{"formula": "melt-quenched amorphous tin tungsten aluminum oxide (W/(Sn+W+Al) = 0.2, Al/(Sn+W+Al) = 0.16)", "xc": "r²SCAN+rVV10", "remark": "a learned potential made the glass", "electronic dielectric constant": 3.94, "ε_static": 12.6}
{"formula": "melt-quenched amorphous HfSiON (25.6 at.% Hf, 9 at.% Si, 58.3 at.% O and 7.2 at.% N)", "xc": "r²SCAN+rVV10", "remark": "a learned potential made the glass", "electronic dielectric constant": 4.00, "ε_static": 14.9}
{"formula": "melt-quenched amorphous Ge–Si–Te–Se (12 at.% Ge, 15 at.% Si, 38 at.% Te and 35 at.% Se)", "xc": "r²SCAN+rVV10", "remark": "a learned potential made the glass", "electronic dielectric constant": 8.54, "ε_static": 14.5}
{"formula": "melt-quenched amorphous Ge–As–Se (41 at.% Ge, 25 at.% As and 34 at.% Se)", "xc": "r²SCAN+rVV10", "remark": "a learned potential made the glass", "electronic dielectric constant": 13.1, "ε_static": 20.1}
{"formula": "amorphous C38H31Si31 at 2.325 g/cm³", "xc": "r²SCAN+rVV10", "remark": "a learned potential made the glass", "electronic dielectric constant": 5.65, "ε_static": 8.41}
{"formula": "melt-quenched amorphous aluminum silicon oxide (Si/(Al+Si) = 0.4)", "xc": "r²SCAN+rVV10", "remark": "a learned potential made the glass", "electronic dielectric constant": 2.53, "ε_static": 6.45}
{"formula": "melt-quenched amorphous (Zr₀.₆₄Hf₀.₃₆)O₂", "xc": "r²SCAN+rVV10", "remark": "a learned potential made the glass", "electronic dielectric constant": 4.64, "ε_static": 22.4}
{"formula": "melt-quenched amorphous Ga–Ge–Te–Se (14 at.% Ga, 29 at.% Ge, 17 at.% Te and 40 at.% Se)", "xc": "r²SCAN+rVV10", "remark": "a learned potential made the glass", "electronic dielectric constant": 10.0, "ε_static": 18.7}
{"formula": "melt-quenched amorphous ZnSnO (atomic ratio Zn:Sn:O = 28.6:14.3:57.1)", "xc": "r²SCAN+rVV10", "remark": "a learned potential made the glass", "electronic dielectric constant": 4.27, "ε_static": 14.5}
{"formula": "melt-quenched amorphous silicon aluminum calcium germanium oxide (Al/(Si+Al+Ca+Ge) = 0.17, Ca/(Si+Al+Ca+Ge) = 0.1, Ge/(Si+Al+Ca+Ge) = 0.1)", "xc": "r²SCAN+rVV10", "remark": "a learned potential made the glass", "electronic dielectric constant": 2.38, "ε_static": 5.53}
{"formula": "melt-quenched amorphous silicon potassium phosphorus oxide (K/(Si+K+P) = 0.25, P/(Si+K+P) = 0.25)", "xc": "r²SCAN+rVV10", "remark": "a learned potential made the glass", "electronic dielectric constant": 2.18, "ε_static": 5.35}
{"formula": "melt-quenched amorphous Ag–Ge–Se–S (5 at.% Ag, 17 at.% Ge, 50 at.% Se and 28 at.% S)", "xc": "r²SCAN+rVV10", "remark": "a learned potential made the glass", "electronic dielectric constant": 6.61, "ε_static": 9.19}
{"formula": "melt-quenched amorphous Ga–Ge–Se (26 at.% Ga, 20 at.% Ge and 54 at.% Se)", "xc": "r²SCAN+rVV10", "remark": "a learned potential made the glass", "electronic dielectric constant": 8.75, "ε_static": 16.6}
{"formula": "amorphous Si75B25 oxynitride with 47% N", "xc": "r²SCAN+rVV10", "remark": "a learned potential made the glass", "electronic dielectric constant": 2.85, "ε_static": 5.18}
{"formula": "melt-quenched amorphous silicon phosphorus oxide (P/(Si+P) = 0.05)", "xc": "r²SCAN+rVV10", "remark": "a learned potential made the glass", "electronic dielectric constant": 2.16, "ε_static": 3.91}
{"formula": "melt-quenched amorphous germanium lead aluminum oxide (Pb/(Ge+Pb+Al) = 0.36, Al/(Ge+Pb+Al) = 0.14)", "xc": "r²SCAN+rVV10", "remark": "a learned potential made the glass", "electronic dielectric constant": 3.60, "ε_static": 12.6}